Q: What does optB86b-vdW give for CsK₄ClI₄ (Immm) (remark: doubtful: it includes the strain energy of another functional's geometry)?
A: The alloy formation enthalpy from the Immm parent compounds Cs₅ClI₄ and K₅ClI₄ is 7.713 meV per atom.